[rev-vdW-DF2] decomposition of surface-bound N₂H₄ to surface-bound NH₂NH and H on Mo(110) with 2.7 coadsorbed N(CH₃)₂ per nm², 1.12 nm² cell: length of the breaking N-H bond in the transition state = 1.28 angstrom, absolute value of the transition-state imaginary frequency, frozen slab = 1116 cm⁻¹, Bader charge on the adsorbate in the transition state (net) = -0.33 e, ZPE correction to Ea,fwd = -0.16 eV
[rev-vdW-DF2] NH₃* + F* → NH₂* + HF* reaction on the tetragonal polymorph of MoSi₂, (110) surface, Mo/Si-terminated: length of the breaking N-H bond in the transition state = 1.72 angstrom, H-F separation at the saddle point for the nascent bond = 0.99 angstrom, absolute value of the transition-state imaginary frequency, frozen slab = 174 cm⁻¹, Bader charge on the adsorbate in the transition state (net) = -0.76 e, ZPE correction to Ea,fwd = -0.08 eV
[rev-vdW-DF2] elementary step acac* + N₂H₄* -> Hacac* + NH₂NH* on the Ir(100) surface, Hacac: acetylacetone (enol), acac: acetylacetonate (remark: the barrier may be too low, as DFT didn't follow the whole path): length of the breaking N-H bond in the transition state = 1.39 angstrom, O-H separation at the saddle point for the nascent bond = 1.15 angstrom, absolute value of the transition-state imaginary frequency, frozen slab = 586 cm⁻¹, Bader charge on the adsorbate in the transition state (net) = -0.35 e, ZPE correction to Ea,fwd = -0.12 eV
[rev-vdW-DF2] surface step NH₃* + Cl* ⟶ NH₂* + HCl* on Ni₂Al₃(101̄1) terminated by Al: length of the breaking N-H bond in the transition state = 1.78 angstrom, H-Cl separation at the saddle point for the nascent bond = 1.37 angstrom, absolute value of the transition-state imaginary frequency, frozen slab = 164 cm⁻¹, Bader charge on the adsorbate in the transition state (net) = -0.93 e, ZPE correction to Ea,fwd = -0.14 eV
[rev-vdW-DF2] NH₂(a) → NH(a) + H(a) on the Si-terminated (110) face of Mo₅Si₃: length of the breaking N-H bond in the transition state = 1.43 angstrom, absolute value of the transition-state imaginary frequency, frozen slab = 1218 cm⁻¹, Bader charge on the adsorbate in the transition state (net) = -1.04 e, ZPE correction to Ea,fwd = -0.18 eV
[rev-vdW-DF2] CH₂NH* → CH₂N* + H* on Al/Ru-terminated RuAl(110): length of the breaking N-H bond in the transition state = 1.36 angstrom, absolute value of the transition-state imaginary frequency, frozen slab = 1074 cm⁻¹, Bader charge on the adsorbate in the transition state (net) = -0.83 e, ZPE correction to Ea,fwd = -0.12 eV
[rev-vdW-DF2] dissociation of adsorbed NH₃ into adsorbed NH₂ and H on Rh(211) with 1.7 preadsorbed Cp ligands per nm², 1.78 nm² cell (remark: the search may have missed a lower arrangement of the layer): length of the breaking N-H bond in the transition state = 1.41 angstrom, absolute value of the transition-state imaginary frequency, frozen slab = 1108 cm⁻¹, Bader charge on the adsorbate in the transition state (net) = -0.07 e, ZPE correction to Ea,fwd = -0.16 eV
[rev-vdW-DF2] the reaction N2H4* → NH2NH* + H* on Ru(10-15) precovered with 8.9 NH per nm², 1.35 nm² cell: length of the breaking N-H bond in the transition state = 1.61 angstrom, absolute value of the transition-state imaginary frequency, frozen slab = 433 cm⁻¹, Bader charge on the adsorbate in the transition state (net) = -0.20 e, ZPE correction to Ea,fwd = -0.22 eV